Calculations on the (100) surface plane of Ta2Si (ditantalum silicide) (Pnma) (t_film = 10.1 Å) with DFT-LDA (remark: doubtful: it includes the strain energy of another functional's geometry) yield a surface energy of 3.48 J m⁻².